{"formula": "SrCo2PAs", "sg": "I4mm", "xc": "DFT-PBEsol", "density of states within about 0.4 eV of the Fermi energy [states/eV per atom]": 0.733, "spin polarization ratio near the Fermi energy [%]": 14.49, "max. atomic spin moment ms [μB]": 0.293}
{"formula": "Pt2Si", "sg": "I4/mmm", "case": "Mn substituting for Si, 1 in 8", "xc": "r2SCAN-L", "remark": "doubtful: the cell's symmetry or starting geometry may have kept it from a lower structure", "density of states within about 0.4 eV of the Fermi energy [states/eV per atom]": 0.373}